Mn substituting for Si at the (112)[1-10] symmetric tilt grain boundary in C11b MoSi2, 1.22 solute atoms per nm²
functional: r2SCAN
shortest Mn-Si distance: 2.40 Å
shortest Mn-Mo distance: 2.58 Å
Bader charge of the Mn solute: 0.57 e
expansion normal to the boundary, relative to the clean one: 0.00 Å